DFT results

| Crystal | Space group | Theory | Magnetization allowing for noncollinear spins [T] | Stabilization energy of the lowest collinear or noncollinear state relative to the ferromagnet [meV per magnetic atom] |
|---|---|---|---|---|
| Fe2TcAl | Fm-3m | DFT (r2SCAN) | 0.00 | 145 |